DFT results

Within GGA-PBEsol, In6AlAs6Bi (space group R3m) is found to have an elastic modulus C44 of 21.15 GPa, a Poisson's ratio νH in the Hill approximation of 0.297, a longitudinal sound speed in the polycrystalline material of 3.903 km s⁻¹, a transverse elastic wave velocity in the polycrystal of 2.098 km s⁻¹ and an elastic-constant Debye temperature TD of 227.9 K.